Simulation summary

PET-MAD-S 1.6 (machine-learned potential) gives a neutral S vacancy (next to 1 Cd and 3 Zn) in Cd2Zn4S3Te3 (P3m1) (48-atom cell, from the pure elements) a defect formation energy of 3.20 eV.

LDA gives a neutral Se vacancy (next to 3 Ge) in Ge2SbSe3 (P-1) (36-atom cell, from the pure elements) (remark: doubtful: it includes the strain energy of another functional's geometry) a defect formation energy of 1.63 eV.

r2SCAN gives neutral H in an interstitial position in padmaite (PdBiSe) (24-atom cell, from the pure elements) a defect formation energy of 0.75 eV.

HSE06 predicts that a neutral Al-on-Co antisite (next to 7 Al and 1 Ti) in TiCo6Al5 (Cmmm) (36-atom cell, from the pure elements) (remark: doubtful: it includes the strain energy of another functional's geometry) has a defect formation energy of -2.19 eV.